Calculated properties

We ran r²SCAN on SiSn (P3m1, trigonal) (remark: doubtful) and found that its density of states within about 0.4 eV of the Fermi energy is 0.119 states/eV per atom.
We ran r2SCAN+D3(BJ)-ATM on corundum-type indium(III) oxide (R3̄c, rhombohedral) and found that its calculated maximum gap around the Fermi energy is 1.837 eV and its calculated HOMO-LUMO energy gap ΔE_HL is 1.837 eV. Measurements on it find a band gap of 3.0 eV (corundum type, approximate).
When the (110) surface of C (Fd-3m) (8.8 Å film, hydrogen-capped) is calculated with PBEsol, the conduction band minimum below the vacuum level is 1.00 eV.
We ran PET-OMAD-S+D3(BJ) (machine-learned potential) on AlSc₅N₆ (C2/m, monoclinic) and found that its bulk modulus is 220 GPa.
We ran PBE on Ca2Cd2SbAsI2 (Fmm2) and found that its heat of formation is -0.73 eV/atom.
When the (100) surface of Ga₂PAs (Pmn2₁, orthorhombic) (5.9 Å slab) is calculated with HSE06@PBE, the IP is 5.88 eV.
When the (112̄0) surface of In₃PAs₂ (P3m1, trigonal) (8.5 Å slab) is calculated with PBE (remark: doubtful: it includes the strain energy of another functional's geometry), the surface energy is 0.46 J/m².
We ran PET-OMAD-S (machine-learned potential) on antimony substituting for sulfur (next to 3 Sn) in Sn₃MoS₈ (R3̄m, rhombohedral) (substitution level 1/16) and found that its substitution energy E_sub is 0.29 eV.
When antimony substituting for selenium (site 2 of 4) in 4Hc-tantalum diselenide (substitution level 1/24) is calculated with PET-OMAD-S (machine-learned potential) (remark: doubtful: it includes the strain energy of another functional's geometry), the substitution energy E_sub is 1.89 eV.
We ran optB86b-vdW on the (001) surface of Pt2Mo-type VNi2 (Immm) (11.3 Å film) and found that its density of states within about 0.2 eV of the Fermi energy is 1.200 states/eV per atom.
When Zn₂Hg₇CdTe₁₀ (P1, triclinic) is calculated with optB88-vdW, the calculated energy band gap is 0.00 eV.
When TiHfSr₂O₆ (I4/m, tetragonal) is calculated with PBEsol (remark: without LO-TO splitting), the maximum zone-center phonon frequency (no LO-TO splitting) is 822 cm^-1.